formula & space group & system & theory & surface energy [J/m2] \\
\hline
AlGaNAs(110) slab & P222$_{1}$ & slab thickness = 7.1 Å & r2SCAN+rVV10 & 0.52 \\